Tersoff (force field) predicts that wurtzite SiGe [P63mc] (-0.8% biaxial strain in the (0001) plane) has a strain energy per atom of 1.735 meV/atom and an average in-plane stress (tensile positive) of -1.651 GPa. SevenNet-0 (machine-learned potential) gives AuCs [Pm3̄m, #221] (+1.2% (110) biaxial strain) a strain energy per atom of 0.681 meV/atom and an average in-plane stress (tensile positive) of 0.211 GPa. rev-vdW-DF2 gives AlGaP₂ [P3m1, #156] ((0001) biaxial strain, ε∥ = +2%, ε⊥ = 0) a strain energy per atom of 9.891 meV/atom and an average in-plane stress (tensile positive) of 3.772 GPa. PET-MAD-S 1.6 (machine-learned potential) gives K2PtBr4 [P4/mmm] (-1% biaxial strain in the (001) plane) a strain energy per atom of 0.809 meV/atom and an average in-plane stress (tensile positive) of -0.389 GPa. r2SCAN+D3(BJ) gives H₂CdO₂ [P3̄m1, #164] (-2.4% (0001) biaxial strain) a strain energy per atom of 5.898 meV/atom and an average in-plane stress (tensile positive) of -3.905 GPa. Tersoff (force field) gives GeSi₃ [P4̄m2, #115] (+1.2% (110) biaxial strain) a strain energy per atom of 2.666 meV/atom and an average in-plane stress (tensile positive) of 1.706 GPa. r²SCAN predicts that CaZn2Sb2 [P-3m1] (-1.5% biaxial strain in the (0001) plane) has a strain energy per atom of 4.430 meV/atom and an average in-plane stress (tensile positive) of -1.913 GPa. PET-MAD-S 1.6 (machine-learned potential) gives rocksaline MoMgN₂ (-2% (0001) biaxial strain) a strain energy per atom of 16.01 meV/atom and an average in-plane stress (tensile positive) of -13.83 GPa. GGA-PBE gives AlGa₂NAs₂ [I4̄m2, #119] (+1% (001) biaxial strain) a strain energy per atom of 1.511 meV/atom and an average in-plane stress (tensile positive) of 1.299 GPa. PET-OMat-S (machine-learned potential) gives cubic Na₃SbSe₄ (+1% (001) biaxial strain) a strain energy per atom of 0.512 meV/atom and an average in-plane stress (tensile positive) of 0.292 GPa. GGA-PBEsol gives CuAu-ordered Ga₂PAs ((001) biaxial strain, ε∥ = -3%, ε⊥ = 0) a strain energy per atom of 24.36 meV/atom and an average in-plane stress (tensile positive) of -6.137 GPa. MACE-MPA-0+D3(BJ) (machine-learned potential) predicts that cubic Na₂S (-1% (001) biaxial strain) has a strain energy per atom of 0.992 meV/atom and an average in-plane stress (tensile positive) of -0.715 GPa. GGA-PBEsol gives ZnTe ((001) biaxial strain, ε∥ = +1.6%, ε⊥ = 0) a strain energy per atom of 3.233 meV/atom and an average in-plane stress (tensile positive) of 1.647 GPa. r²SCAN predicts that NaNCO [R3m, #160] (-1.2% (0001) biaxial strain) has a strain energy per atom of 0.792 meV/atom and an average in-plane stress (tensile positive) of -0.569 GPa. RPBE+D3 gives ZnSe (-2.4% axial strain along [001] at fixed cross-section) a strain energy per atom of 3.292 meV/atom and a σ (uniaxial, tension positive) of -1.932 GPa. SevenNet-l3i5 (machine-learned potential) predicts that ZnMgSe₂ [P3m1, #156] (-1% (0001) biaxial strain) has a strain energy per atom of 1.369 meV/atom and an average in-plane stress (tensile positive) of -0.868 GPa.